DFT results

- the reaction RuO4* → RuO3* + O* on Al-terminated RuAl(100) precovered with 2.8 CH3 per nm², 1.07 nm² cell: harmonic transition-state theory on r²SCAN+rVV10//rev-vdW-DF2 (remark: the same calculation in rev-vdW-DF2 missed its lab check on clean surfaces' barriers; the barrier may be too high, as the path starts above the reactants' lowest state; may be too fast, as any rise to the separated fragments isn't counted) log10(sr) at 300 °C, with sr the reactive sticking coefficient without blocking by the layer 0.0
- reaction Ru(PhEt)(chd)* → Ru(chd)* + PhEt* on Ru(0001) precovered with 10.1 H per nm², 1.59 nm² cell, PhEt: ethylbenzene, chd: 1,3-cyclohexadiene: harmonic transition-state theory on r²SCAN+rVV10//rev-vdW-DF2 (remark: the same calculation in rev-vdW-DF2 missed its lab check on clean surfaces' barriers; the search may have missed a lower arrangement of the layer; the path may rise further; any barrier to entering the layer is left out; only an estimate, as no saddle converged; may be too fast, as any rise to the separated fragments isn't counted) log10(sr) at 300 °C, with sr the reactive sticking coefficient without blocking by the layer -0.4
- reaction HCl* → Cl* + H* on Al-terminated θ-CuAl2(001) precovered with 5.5 Cl per nm², A = 1.46 nm²: harmonic transition-state theory on RPBE//rev-vdW-DF2 (remark: any barrier to entering the layer is left out) log10(sr) at 300 °C, with sr the reactive sticking coefficient without blocking by the layer -7.3
- reaction Rh(cod)(Cp)* → Rh(cyclo[CCHCHCHCH])(cod)* + H* on Rh(111) precovered with 5.1 O per nm², 1.57 nm² cell, cod: 1,5-cyclooctadiene: harmonic transition-state theory on RPBE//rev-vdW-DF2 (remark: the barrier may be too high, as the path starts above the reactants' lowest state; any barrier to entering the layer is left out; may be too fast, as any rise to the separated fragments isn't counted) log10(sr) at 300 °C, with sr the reactive sticking coefficient without blocking by the layer -13.5
- dissociation of adsorbed BH3 into adsorbed BH2 and H on Cl-precovered Mo(110) (8.9 Cl atoms per nm²), A = 1.12 nm²: harmonic transition-state theory on optB88-vdW//rev-vdW-DF2 (remark: the same calculation in rev-vdW-DF2 missed its lab check on clean surfaces' barriers; any barrier to entering the layer is left out) log10(sr) at 300 °C, with sr the reactive sticking coefficient without blocking by the layer 0.0
- the reaction Ir(EtCp)(cod)* → Ir(EtCp)* + cod* on Ir(111) precovered with 5.0 O per nm², 1.61 nm² cell, cod: 1,5-cyclooctadiene: harmonic transition-state theory on r²SCAN+rVV10//rev-vdW-DF2 (remark: the same calculation in rev-vdW-DF2 missed its lab check on clean surfaces' barriers; the barrier may be too high, as the path starts above the reactants' lowest state; any barrier to entering the layer is left out; DFT didn't follow the whole path; may be too fast, as any rise to the separated fragments isn't counted) log10(sr) at 300 °C, with sr the reactive sticking coefficient without blocking by the layer -2.7
- the reaction NiCp2* → Ni(cyclo[CCHCHCHCH])(Cp)* + H* on Ni/Si-terminated NiSi(111) precovered with 1.3 (Cp) per nm², 1.54 nm² cell: harmonic transition-state theory on r²SCAN+rVV10//rev-vdW-DF2 (remark: the same calculation in rev-vdW-DF2 missed its lab check on clean surfaces' barriers; any barrier to entering the layer is left out; may be too fast, as any rise to the separated fragments isn't counted) log10(sr) at 300 °C, with sr the reactive sticking coefficient without blocking by the layer 0.0
- fluorine transfer from adsorbed SiF2I2 to the Si-terminated (10-11) surface of hexagonal MoSi2 to form adsorbed SiFI2: harmonic transition-state theory on RPBE//rev-vdW-DF2 base-10 logarithm of the reactive sticking coefficient at 300 °C -16.4
- the reaction AlH2(Cp)* → AlH2* + (Cp)* on Al/Ir-terminated IrAl(110): harmonic transition-state theory on RPBE//rev-vdW-DF2 (remark: the barrier may be far too high, as the path may not begin at the reactant's lowest pose) base-10 logarithm of the reactive sticking coefficient at 300 °C -0.1
- conversion of Al(iPr2AMD)I2* to AlI2* and iPr2AMD* on CoAl(110) with both Al and Co in the terminating layer, iPr-amd: N,N'-diisopropylacetamidinate: harmonic transition-state theory on rev-vdW-DF2 (remark: this method missed its lab check on barriers; only an estimate, as no saddle converged; further bonds break past the saddle) base-10 logarithm of the reactive sticking coefficient at 300 °C -7.3